Simulation summary

We ran r2SCAN+rVV10 on tetragonal Cs2ZnSnSe4 [P4_2/mcm] and found that its density ρ is 5.18 g cm⁻³, its energy relative to the most stable decomposition products is 40 meV atom⁻¹ and its E_coh is 3.19 eV per atom.